Calculated properties

r²SCAN+rVV10 gives Y4Bi2PSe (space group P2/m) a phosphorus electric field gradient (Vzz) of -0.90 ×10²¹ V/m², an EFG asymmetry (P) of 0.33, a selenium electric field gradient (Vzz) of -3.45 ×10²¹ V/m² and an EFG asymmetry (Se) of 0.21.
r²SCAN+rVV10 predicts that RbTl3Np2Se6 (space group C2/m) has a rubidium electric field gradient (Vzz) of 5.59 ×10²¹ V/m², an EFG asymmetry (Rb) of 0.91, a magnitude of e²qQ/h at the Rb site of 18.1 MHz and a frequency of the uppermost Rb NQR line of 10.2 MHz.